Relaxed structures from a DFT study of the aqueous cleavage of the Si-N bond of Si(NH2)2(OH)-NHSiH3 (a cluster model of silicon nitride) by F⁻; 2 further explicit waters

They can include metastable forms and fragments. Learned potentials proposed many of the starting structures.

The reactants' complex (1 F, 13 H, 3 N, 3 O and 2 Si atoms, charge -1, singlet), relaxed in B3LYP-D4 in a continuum of water:
22
pbc="F F F"
N -0.722 1.599 -0.782
Si 0.388 0.43 -0.149
N 0.395 0.732 1.552
O -0.148 -1.059 -0.576
N 1.994 0.419 -0.771
Si 2.784 -0.802 -1.705
F -2.395 -1.821 0.347
O -1.297 -1.363 2.714
O -3.316 0.657 0.143
H -0.578 2.573 -0.511
H -0.897 1.564 -1.787
H -0.14 1.522 1.911
H 1.278 0.656 2.054
H -1.046 -1.374 -0.24
H -2.475 1.076 -0.157
H 2.066 -1.108 -2.971
H 4.141 -0.301 -2.043
H 2.929 -2.085 -0.968
H -1.773 -1.606 1.88
H -0.678 -0.661 2.407
H 2.554 1.25 -0.583
H -3.063 -0.297 0.234

The products' complex (1 F, 13 H, 3 N, 3 O and 2 Si atoms, charge -1, singlet), relaxed in B3LYP-D4 in a continuum of water:
22
pbc="F F F"
N -0.113 -1.158 1.435
Si 1.513 -0.712 1.081
N 1.665 0.929 1.58
O 1.909 -1.146 -0.393
N -1.706 0.61 -0.619
Si -2.038 2.233 -0.117
F 2.551 -1.448 2.136
O 0.616 -3.154 -1.512
O 0.683 0.406 -2.24
H -0.457 -2.05 1.084
H -1.282 -0.008 0.09
H 2.601 1.304 1.728
H 1.09 1.628 1.113
H -2.457 0.111 -1.097
H -0.483 -0.985 2.369
H -2.464 3.019 -1.301
H -0.782 2.797 0.438
H -3.096 2.376 0.924
H 0.135 -2.749 -2.248
H 1.108 -2.388 -1.08
H -0.181 0.54 -1.784
H 1.188 -0.156 -1.589

An intermediate (1 F, 13 H, 3 N, 3 O and 2 Si atoms, charge -1, singlet), relaxed in B3LYP-D4 in a continuum of water:
22
pbc="F F F"
N -1.147 0.73 -1.045
Si 0.236 -0.383 -0.927
N 0.82 -1.259 -2.314
O -0.793 -1.738 -0.373
N 1.094 -0.413 0.603
Si 2.306 0.679 1.12
F 1.289 0.98 -1.394
O -2.174 -1.065 1.893
O -1.692 1.719 1.453
H -1.018 1.518 -1.678
H -2.049 0.299 -1.245
H 0.379 -2.12 -2.625
H 1.293 -0.78 -3.074
H -1.424 -2.041 -1.04
H 0.798 -1.112 1.28
H 3.558 0.656 0.313
H 2.694 0.285 2.507
H 1.871 2.102 1.196
H -2.057 -0.091 1.888
H -1.692 -1.351 1.075
H -0.855 1.982 1.864
H -1.437 1.402 0.525

An intermediate (1 F, 13 H, 3 N, 3 O and 2 Si atoms, charge -1, singlet), relaxed in B3LYP-D4 in a continuum of water:
22
pbc="F F F"
N 0.546 1.573 -1.791
Si -0.542 0.414 -1.108
N -1.882 0.825 -0.059
O -0.188 -1.205 -1.226
N 0.684 0.438 0.636
Si 2.447 0.32 0.428
F -1.515 0.394 -2.512
O -2.555 -1.602 1.359
O 0.012 -2.224 1.16
H 1.093 2.211 -1.221
H 0.268 2.025 -2.659
H -1.706 1.395 0.766
H -2.704 1.19 -0.538
H -0.046 -1.693 -0.349
H 0.444 1.229 1.243
H 2.968 1.661 0.083
H 2.747 -0.657 -0.637
H 3.065 -0.128 1.7
H -2.439 -0.76 0.853
H 0.389 -0.436 1.125
H 0.537 -3.005 1.385
H -1.621 -1.966 1.362
